Calculated properties

Bismuth incorporated on the selenium sublattice (3-fold site) in γ-Sr2GeSe4 (1/16 substitution) was studied in HSE06, where its lattice constant a equals 10.49 Å, its lattice constant b equals 10.66 Å, its lattice constant c equals 7.505 Å, its mean distance from the doped site to its nearest neighbour equals 2.693 Å and its change in volume per atom equals 1.395 %.